First-principles data

A (0 0 1)-oriented surface of monoclinic Co2GeS2Se in P2_1 (16.6 Å film) was studied in PBE (remark: doubtful: it includes the strain energy of another functional's geometry), where its surface energy equals 0.62 J/m². A (0001)-oriented surface of hexagonal lithium antimonide in P6_3/mmc (8.3 Å film) was studied in PBE, where its surface energy equals 0.35 J/m².